Computed values

At the optB86b-vdW on r2SCAN geometries level, the Li(i) defect in trinickel silicide (Pm-3m) (remark: not checked against measurements) shows a heat of solution of Li from bulk lithium of 3.31 eV.
According to RPBE on r2SCAN geometries, Y on Si's site in Ni2Si (Pnma) (rich limits set by the pure elements or spontaneous vacancies, ignoring other compounds) (remark: not checked against measurements) has a dissolution energy of Y from bulk Y (Ni-rich) of 0.31 eV and a dissolution energy of Y from bulk Y (Si-rich) of 1.85 eV.
According to r2SCAN, Re on Mo's site in Mo3Al (Pm-3n) (remark: not checked against measurements) has a Re impurity formation energy, referenced to bulk Re and bulk Mo of 0.03 eV.
At the HSE06 on r2SCAN geometries level, an Mo atom inserted into amorphous Hf2Si2O5N2 (charge +2, Fermi level at the gap centre, ⟨lowest-energy site⟩ averaged over the simulation cells) (remark: not checked against measurements; a learned potential made the glass) shows a solution energy referenced to the isolated Mo atom of -3.62 eV.
At the optB86b-vdW on r2SCAN geometries level, the Nb(Si) defect in pentatitanium trisilicide (P63/mcm) (remark: not checked against measurements) shows a Nb impurity formation energy, referenced to bulk Nb and bulk Si of 3.41 eV.
According to PBEsol on r2SCAN geometries, the Li(Si) defect in nickel disilicide (Fm-3m) (remark: not checked against measurements; may not be converged with the cell's size) has a Li impurity formation energy, referenced to bulk Li and bulk Si of -0.76 eV.
According to PBEsol on r2SCAN geometries, the Os(N) defect in titanium nitride (Fm-3m) (remark: not checked against measurements) has an E_sol(Os) vs. bulk Os and N2 of 9.74 eV.
According to RPBE on r2SCAN geometries, the Rh(i) defect in Ta4N3 (I4/mmm) (NaCl-derived structure with ordered structural vacancies) (remark: not checked against measurements) has a heat of solution of Rh from bulk rhodium of 4.41 eV.
According to PBEsol on r2SCAN geometries, Zn on Al's site in PtAl2 (Fm-3m) (remark: not checked against measurements) has a Zn impurity formation energy, referenced to bulk Zn and bulk Al of 0.83 eV.
At the r2SCAN level, interstitial Cl in VN (P-6m2) (most stable site, Cl takes a site of N and pushes that atom out, Cl next to 6 V and 9 N, host N displaced off the lattice sites, Cl taken from HCl with release of H2) (remark: not checked against measurements; the lowest interstitial has a host atom off its site, which may take a high barrier to reach; in the undisturbed crystal it would dissolve less, bind to vacancies much more strongly and perhaps move faster; the small cell strains the interstitial, raising its energy) shows an E_sol (no ZPE) of 9.57 eV and a zero-point-corrected energy of solution ΔE_sol of 9.60 eV.
At the RPBE on r2SCAN geometries level, the Os(Si) defect in tantalum disilicide (P6222) (remark: not checked against measurements) shows an Os impurity formation energy, referenced to bulk Os and bulk Si of 1.79 eV.
According to r2SCAN+rVV10 on r2SCAN geometries, an Co atom inserted into amorphous Sc2O3 (charge +3, Fermi level at the gap centre, ⟨lowest-energy site⟩ averaged over the simulation cells) (remark: not checked against measurements; a learned potential made the glass) has an incorporation energy with respect to bulk Co of 1.56 eV and a solution energy referenced to the isolated Co atom of -3.33 eV.